First-principles data

r²SCAN gives a Zn atom (with a share of the trapped electrons; neighbours O at 1.95, 1.97 and 2.00 Å; nearest metal In at 2.64 Å; 5.17 Å from the defect) at interstitial H (charge -1; as a hydroxyl; nearest metals In at 2.6 Å, In at 2.6 Å, Ga at 2.7 Å, Ga at 2.8 Å and Ga at 3.0 Å) in amorphous 1:2:1 indium-gallium-zinc oxide (remark: such values missed their lab check; a learned potential made the glass; metals trap two of the electrons, and in HSE06 such forms are almost never as stable as charge +1; includes a lasting rearrangement of the glass) a ⁶⁷Zn NQCC (C_Q) of 14.6 MHz and a quadrupolar asymmetry of 0.44.
r²SCAN gives a Zn atom (bonded to 4 O; 3.95 Å from the defect) at an O vacancy holding one H (charge +1; as H on metal; the missing O was bonded to 2 In and 2 Zn; nearest metals Zn at 2.0 Å, Zn at 2.0 Å, In at 2.2 Å, In at 2.9 Å and Zn at 3.2 Å) in non-crystalline In-Zn oxide of metal composition In:Zn = 1:5 (remark: such values missed their lab check; a learned potential made the glass) a ⁶⁷Zn NQCC (C_Q) of 24.8 MHz and a quadrupolar asymmetry of 0.17.
r²SCAN with semicore states predicts that a Zn atom (bonded to 4 O at 1.95 to 2.01 Å) in non-crystalline In-Zn oxide of metal composition In:Zn = 1:3 (quenched structure 7, no defects) (remark: such values missed their lab check; a learned potential made the glass; the sign means little, as η is near 1) has a ⁶⁷Zn NQCC (C_Q) of -13.4 MHz.
LAK on r²SCAN geometries gives a Zn atom (bonded to 4 O and 1 H; to 5 O without the defect; 2.11 Å from the defect) at an O vacancy holding one H (charge +1; as H on metal; the missing O was bonded to 2 Ga and 1 Zn; nearest metals Ga at 1.6 Å, Zn at 2.3 Å, Ga at 2.8 Å, Ga at 2.8 Å and Ga at 3.2 Å) in amorphous Ga-Zn oxide (Ga:Zn = 5:1) (remark: such values missed their lab check; a learned potential made the glass) a ⁶⁷Zn NQCC (C_Q) of -16.4 MHz.
LAK on r²SCAN geometries predicts that a Zn atom (bonded to 4 O at 1.94 to 2.08 Å) in amorphous In-Ga-Zn oxide (In:Ga:Zn = 2:1:2) (defect-free, quenched sample 7) (remark: such values missed their lab check; a learned potential made the glass) has a ⁶⁷Zn NQCC (C_Q) of -25.8 MHz.
LAK on r²SCAN geometries gives a Zn atom (bonded to 4 O; 2.03 Å from the defect) at an O vacancy (charge +2; the missing O was bonded to 5 Zn; nearest metals Zn at 2.0 Å, Zn at 2.1 Å, Zn at 2.1 Å, Zn at 2.5 Å and Zn at 2.5 Å) in non-crystalline In-Zn oxide of metal composition In:Zn = 1:2 (remark: such values missed their lab check; a learned potential made the glass; includes a lasting rearrangement of the glass) a ⁶⁷Zn NQCC (C_Q) of -20.7 MHz.
r²SCAN with semicore states predicts that a Zn atom (bonded to 5 O at 1.91 to 2.36 Å) in amorphous In-Zn oxide (In:Zn = 2:1) (defect-free, quenched sample 8) (remark: such values missed their lab check; a learned potential made the glass) has a ⁶⁷Zn NQCC (C_Q) of -23.7 MHz.
HSE06 on r²SCAN geometries predicts that a Zn atom (neighbours O at 1.91, 1.97, 2.01 and 2.05 Å; nearest metal Ga at 2.85 Å; 1.71 Å from the defect) at an O vacancy (charge +2; the missing O was bonded to 1 In, 1 Ga and 1 Zn; nearest metals Zn at 1.7 Å, Ga at 1.9 Å, In at 2.3 Å, Ga at 3.5 Å and Ga at 3.8 Å) in amorphous In-Ga-Zn oxide (In:Ga:Zn = 2:3:1) (remark: such values missed their lab check; a learned potential made the glass) has a ⁶⁷Zn NQCC (C_Q) of -26.2 MHz and a quadrupolar asymmetry of 0.54.